Calculated properties

| Crystal | Case | Functional | Remark | Result |
|---|---|---|---|---|
| the gas-phase dissociative ionization e⁻ + InEtCl2 → InCl2⁺ + C2H5 + 2 e⁻ | - | CCSD(T)//ωB97X-D3(BJ) | not checked against measurements | thermochemical threshold energy at 0 K 10.66 eV |
| LaF3(0001) surface | top La atom (originally bonded to 9 F) carrying 3 CH3COO (the surface has 3 F fewer), lateral cell area of 1.33 nm² | r2SCAN+rVV10 | - | Bader charge of the La atom 2.38 e; total Bader charge of the ligands -2.30 e; outward displacement of the La atom 0.07 Å; length of the La atom's shortest bond to the surface 2.42 Å; number of the La atom's remaining bonds to the surface 7 |
| amorphous Si3N4 with 4.3 NH2 and 4.3 NH per nm² | tetrakis(dimethylamido)hafnium adsorbed on a full inhibitor layer of butyltrihydroxysilane (bound by Si(nBu)(OH)3 + NH2* → SiC4H11O3* + NH3; 3.4 per nm²), 1.16 nm² cell, gas at 10 Pa | transition-state theory on optB88-vdW//r2SCAN+rVV10 | not checked against measurements; one patch of a glass that a learned potential made; the slab has a lower form; with estimated vibrations | log10 of the equilibrium fractional coverage by the intact molecule, ignoring reactions (250 °C) -5.7 |
| single Cl-for-O substitution in an amorphous oxide with cation composition In:Ga:Zn = 2:3:1 | charge +1, as a chloride ion, with Cl bonded to Ga at 2.33 Å, In at 2.48 Å | r2SCAN | a learned potential made the glass | highest harmonic wavenumber of the defect's atoms, with the host held 325 cm-1; Bader charge of that Cl -0.64 e |
| Si3H8(ads) → SiH3SiHSiH3(ads) + H(ads) on Si-terminated RhSi(011) (MnP type, axes b < a < c) | - | harmonic transition-state theory on r2SCAN+rVV10//rev-vdW-DF2 | the same calculation in rev-vdW-DF2 missed its lab check on barriers; it probably has a faster way to split | log10 of the forward rate constant in s⁻¹ (200 °C) 4.2; log10 of the forward rate constant in s⁻¹ (300 °C) 6.2; log10 of the forward rate constant in s⁻¹ (400 °C) 7.6; log10 of the reaction probability per collision from the gas (300 °C) -1.0 |
| CHC adsorbed on Rh(111) with an I precoverage of 3.0 nm⁻² | simulation cell of 1.01 nm² in the surface plane | rev-vdW-DF2 | - | net Bader charge on the adsorbate -0.54 e; work function change on adsorption -0.11 eV; highest harmonic wavenumber of the adsorbate 3038 cm-1 |
| H-terminated Si(111) (one H per surface Si atom) | band of the Si-H stretch of SiH bonded to three Si (3 modes per cell) at the reacting site after the step Si-H* + MoO2Cl2 → Si-MoO2Cl* + HCl, lateral cell size 1.2 nm² | PBEsol | the product may have lower forms | harmonic wavenumber (intensity-weighted mean) 2104 cm-1 |
| B3 AlAs | barium substituting for aluminum | r2SCAN with HSE06 band edges | this method missed its lab check | highest stable charge 1 e; lowest stable charge -1 e |
| reduced-density amorphous InGaZnO4 (ρ = 5.24 g cm⁻³) | In atom (bonded to 5 O; 3.00 Å from the defect) at interstitial H (charge -1; as H on metal; nearest metals Ga at 1.5 Å, Zn at 2.7 Å, Ga at 2.8 Å, Ga at 3.0 Å and In at 3.0 Å) | r2SCAN | not checked against measurements; a learned potential made the glass; usually not the lowest form at this charge; without the cell's charged background, about 0.2 eV higher per unit of positive charge; with the core hole its sign may differ | initial-state In 1s binding-energy shift (relative to its element's mean in the defect-free film) 0.37 eV; initial-state In 1s binding-energy shift (relative to the same atom without the defect) 0.41 eV |
| α-cristobalite SiO2(101) with 4.9 Q³ silanols/nm² | Hf atom (in C6H18HfN3; bonded to 3 N, and to 2 O of the surface) of the adsorbed product of the step O-Hf(NEtMe)3* + NH3 → O-Hf(NH2)(NEtMe)2* + HNEtMe (earlier: Hf(NEtMe)4 binds at O-H and loses NEtMe as HNEtMe), θ = 0.61 nm⁻² | r2SCAN on r2SCAN+rVV10 geometries | the product may have lower forms | Bader charge of Hf (ground state) 2.44 e; Bader charge of Hf (with the core hole, counting its charge) 2.48 e; adsorbate's gain of Bader electrons with the core hole (which overstates the charge transfer) 0.22 |
| bare (110)-oriented tungsten surface | ordered monolayer of the thiol C11H24OS (R-SH → RS* + ½ H2, R = 11-hydroxyundecyl), molecules packed at 4.72 per nm², 1 to a cell | rev-vdW-DF2 | this kind of calculation missed its lab check; such tilts were far too large | tilt of the tails from the surface normal 35 degrees |
| near-interfacial oxygen vacancy in the HfO2/Si(001) system | 0.3 Å into the amorphous HfO2 from interface 1, the upper (001) face of Si against HfO2, total charge 0, reaction: among the atoms of the O vacancy + H2, a step that breaks Si-H, Si-H and O-Hf and forms Si-H and Si-H | HISS | one path at one site in one model; a more direct path may be much lower; not checked against measurements | energy of the transition state relative to the neutral site alone and H2 in the gas 1.49 eV |